## F at the coincidence interface of Mo(001) with TiN(001), one solute atom per 0.79 nm², matched at 8:9 surface cells, rotated by 45°, TiN strained by -0.7% and -0.7%
RPBE results
remark: not checked against measurements; an idealized interface, with no sites tried inside the TiN
segregation energy from a substitutional site in bulk Mo (negative if bound) (most stable site): -3.63 eV

## a-Si3N4 with 4.3 NH2/nm² and 4.3 NH/nm², reaction N-H* + HfCp2Me2 → N-Hf(C5H5)2Me* + CH4 (HfCp2Me2 = bis(cyclopentadienyl)dimethylhafnium) at a full inhibitor layer of acetic acid (bound by AcOH + NH2* → C2H3O2* + NH3; 4.3 per nm²), at a gas pressure of 10 Pa, in a 1.16 nm² simulation cell
transition-state theory on r2SCAN+rVV10 results
remark: not checked against measurements; from a constrained structure, not a true saddle; its edge-sharing tetrahedra may be unusually reactive; one patch of a glass that a learned potential made; the slab has a lower form; with estimated vibrations
log10 of the net rate per site in s⁻¹, ignoring competing reactions (150 °C): -15.3
log10 of the net rate per site in s⁻¹, ignoring competing reactions (250 °C): -13.0
log10 of the net rate per site in s⁻¹, ignoring competing reactions (350 °C): -11.4

## amorphous HfO2 with 6.7 OH groups/nm², O atom (bonded to H and C, and to Hf of the surface) of intact adsorbed iPrOH, areal coverage of 0.84 per square nanometer
HSE06 ΔSCF on r2SCAN+rVV10 geometries results
remark: not checked against measurements; one small patch, and a learned potential made the glass
core-level O 1s binding-energy shift (relative to O bonded to H and C in gaseous iPrOH): -0.65 eV

## cubic In3AlAs4 (space group P-43m), Co substitutional on Al (CoAl), chemically ordered alloy, growth conditions giving the lowest formation energy, Δμ(Co) = -0.22 eV, Δμ(Al) = -0.85 eV with respect to elemental Co and Al
r2SCAN+rVV10 with HSE06 band edges results
remark: not converged with the cell's size; not checked against measurements
formation energy with Fermi level at valence band top (charge 0): 1.82 eV

## gas-phase dissociative electron attachment e⁻ + MoO2Cl(OtBu) → MoO2Cl⁻ + OtBu
ωB97M-V//ωB97X-D3(BJ) results
remark: not checked against measurements; a ground state's spin is unsure
thermochemical threshold energy at 0 K: 1.69 eV

## Mo_W–H_ad complex in free-standing monolayer 2H-WSe2
r2SCAN+rVV10 results
most stable charge with Fermi level in mid gap: 0.00 e

## O atom transfer from adsorbed OSiO to the Al-terminated Al3Ta(110) surface, leaving SiO*
rev-vdW-DF2 results
remark: this method missed its lab check; the surface itself rearranges; only an estimate, as no saddle converged; the top lies below the separated reactants or products
activation barrier from the adsorbed reactant: 0.48 eV

## (0001) surface of GaN, three quarters of its topmost gallium atoms capped by OH and the remainder by H2O, following adsorption of 1.0 HF per square nanometer, 1.05 nm² surface cell
r2SCAN+rVV10 results
remark: from a provisional projection; the polar slab has an unscreened field; the starting surface has a lower form
mean F-Ga ICOHP (added F bonded to 1 Ga): -6.60 eV
mean F-Ga bond order ICOBI (added F bonded to 1 Ga): 0.60

## P21/c Hf0.5Zr0.5O2 with 6.25% of the cations replaced by Ge, fully relaxed Hf15Zr15Ge2O64 supercell, one special quasi-random structure
LDA results
remark: not checked against measurements
energy relative to the polar Pca21 phase: -40.2 meV per formula unit

## dried a-SiO2 slab with a free OH coverage of 1.4 nm⁻² and strained Si exposed at the surface, C atom (bonded to 3 F and C) of intact adsorbed CF3COOH, areal coverage of 0.69 per square nanometer
HSE06 ΔSCF on r2SCAN+rVV10 geometries results
remark: not checked against measurements; one small patch, and a learned potential made the glass; the surface is metastable, as it has a lower form; at best metastable, as a reacted form is lower; less sure, as electrons probably drifted into a level that the hole pulls down
core-level C 1s binding-energy shift (relative to C bonded to 3 F and C in gaseous CF3COOH): 0.77 eV

## cubic Rh2As (space group Fm-3m)
LAK results
remark: not checked against measurements
Fermi surface area summed over both spins: 29.6 Å⁻²
mean Fermi velocity: 8.43 ×10⁵ m/s
density of states at the Fermi level: 0.342 states/(eV atom)

## a-InGaO (In:Ga = 3:1), In atom (neighbours O at 2.15, 2.22, 2.25, 2.26, 2.28 and 2.31 Å; nearest metal In at 3.31 Å; 4.7 Å from the defect) at an O vacancy (charge +1; the missing O was bonded to 3 In and 1 Ga; nearest metals Ga at 1.9 Å, In at 2.1 Å, In at 2.4 Å, In at 2.5 Å and In at 3.7 Å)
HSE06 on r2SCAN geometries results
remark: a learned potential made the glass; this form is never the stable one in HSE06
net s spin on the atom (in its PAW sphere): 0.004 electrons
net p spin on the atom (in its PAW sphere): 0.003 electrons
net d spin on the atom (in its PAW sphere): 0.002 electrons

## a single Ru adatom on Mo(110) with Mn in a quarter of its top layer
transition-state theory on PBEsol results
remark: not checked against measurements; a lower route may have been missed; the added element's arrangement is assumed
rate per path of hopping in the easiest direction (25 °C): 0.038 s⁻¹
rate per path of hopping in the easiest direction (100 °C): 22 s⁻¹
rate per path of hopping in the easiest direction (250 °C): 31000 s⁻¹
rate per path of hopping in the easiest direction (400 °C): 1.7e+06 s⁻¹

## COS adsorbed on bare Ir(111), coverage 0.98 per nm², reacted: split into CO (on Ir) and S (on Ir), 1 S-C bond opened
r2SCAN+rVV10 results
remark: this method missed its lab check; other products may be lower
reactive adsorption energy from the gas (negative if exothermic): -4.16 eV

## monoclinic GaAl7N8 (space group Cm), Mo interstitial (Mo_i), ordered alloy
HSE06 results
remark: a lower state may be missing; the guest may have taken a host atom's site; a further charge may be stable; this method missed its lab check
highest stable charge: 5 e

## P-4m2 Si3Ge doped with 1.5×10²¹ cm⁻³ Sb (12.5% of the Ge sites), ordered alloy supercell, periodic charge-neutral doping, pristine r2SCAN lattice constants, SOC not included
LAK on r2SCAN geometries results
remark: not checked against measurements; the sampled k-points may miss some valleys
Fermi level above the conduction band edge: 0.575 eV

## amorphous InGaZnO4, H atom (neighbours In at 1.86 Å (which has 5 O), In at 1.88 Å (5 O), In at 2.35 Å (5 O); nearest O at 2.42 and 2.45 Å) at an O vacancy holding one H (charge -1; as H on metal; the missing O was bonded to 3 In; nearest metals In at 1.9 Å, In at 2.0 Å, In at 2.2 Å, Zn at 3.0 Å and In at 3.1 Å)
HSE06 on r2SCAN geometries results
remark: such values missed their lab check, which had only other elements; a learned potential made the glass; it may ionize in a larger cell; metals trap two of the electrons, and in HSE06 such forms are almost never as stable as charge +1
quadrupole coupling C_Q of ²H: 0.062 MHz
field-gradient asymmetry η: 0.40

## the Σ17 (223)[1-10] symmetric tilt grain boundary in rock-salt TaC
PBEsol results
remark: not checked against measurements
grain boundary energy: 2.299 J/m²

## the gas-phase ion-pair formation e⁻ + TiCl(OMe) → Ti(OMe)⁺ + Cl⁻ + e⁻
PBE0-D3(BJ)//ωB97X-D3(BJ) results
remark: not checked against measurements
thermochemical threshold energy at 0 K: 7.80 eV

## monoclinic (P21/c) ZrO2, clamped to the polar phase's (001) plane at 0% biaxial strain, in its own lowest orientation
r²SCAN results
remark: not checked against measurements
mean static permittivity (at fixed strain): 20.2
static permittivity normal to the film (at fixed strain, with its long axis along the film's normal and its twofold axis in the film's plane): 16.8
mean optical permittivity: 4.89
lowest principal static permittivity (at fixed strain): 16.5
middle principal static permittivity (at fixed strain): 21.8
highest principal static permittivity (at fixed strain): 22.4

## 4H-SiC (space group P63mc), N on C's site next to a vacancy of Si, 4H polytype, charge -1, spin 1, on the hexagonal site of C and the quasi-cubic site of Si, about Cs symmetry, nucleus: Si with 4 C at 1.84 to 1.90 Å, 1.84 Å from the atom with the most spin, mean of 2 alike
DD-PBE0 on HSE06 geometries results
net spin on the atom (in its Voronoi cell): 0.016 electrons

## Ga,Ta-codoped polar orthorhombic Hf0.5Zr0.5O2 (Pca2₁) with 6.25% Ga and 6.25% Ta on the cation sites, cell relaxed to zero stress, single Hf14Zr14Ga2Ta2O64 SQS, all units switched together via the tetragonal structure
r²SCAN results
remark: not checked against measurements
switching barrier: 37.1 meV per formula unit
energy of the reversed state relative to the start, with the dopants left in place: 2.7 meV per formula unit
spontaneous polarization (half the charge switched along c): 47.0 μC/cm²

## amorphous WO3 surface bearing 4.1 OH groups per square nanometer, a model of the native oxide on W metal, reaction [C2H3O2]* + Ru(tmm)(CO)3 → [C2H3O2]Ru(tmm)(CO)2* + CO (Ru(tmm)(CO)3 = tricarbonyl(trimethylenemethane)ruthenium) at a full inhibitor layer of acetic acid (bound by AcOH + OH* → C2H3O2* + H2O; 3.4 per nm²), at a gas pressure of 10 Pa, in a 1.46 nm² simulation cell
transition-state theory on r2SCAN+rVV10 results
remark: not checked against measurements; an unconfirmed saddle; one patch of a glass that a learned potential made; with estimated vibrations
log10 of the net rate per site in s⁻¹, ignoring competing reactions (150 °C): -16.3
log10 of the net rate per site in s⁻¹, ignoring competing reactions (250 °C): -13.3
log10 of the net rate per site in s⁻¹, ignoring competing reactions (350 °C): -11.3

## unimolecular decomposition of GeOI2(g) to GeI2(g) and O(g)
r2SCAN-D4//ωB97X-D3(BJ) results
remark: not checked against measurements
bond dissociation energy at 0 K: 3.68 eV